At the r2SCAN+rVV10 level, an inhibitor layer of butylsilane (bound by SiH3(nBu) → SiC4H10* + H2) on clean (0001) surface of ruthenium (1.57 nm² surface unit cell, packing density 0.6 molecules/nm²) (remark: some protons have moved) shows a mean length of the Si-Ru bonds to the surface of 2.36 Å, a mean Bader charge of a molecule's largest adsorbed fragment of 0.84 e and a change in the cell's dipole moment from the uninhibited surface (positive if its positive end points outward) of 0.44 e Å.